First-principles data

clean GaAs(110), reaction PH2C(CH3)3(g) → PHC(CH3)3* + H* (dissociative adsorption; PHC(CH3)3 goes to the As atom and H to the Ga atom) at two top atoms that face each other across a trough (bare Ga and bare As), 1.35 nm² cell by r2SCAN+rVV10 => length of the new P-As bond in the product 2.31 Å, length of the new H-Ga bond in the product 1.56 Å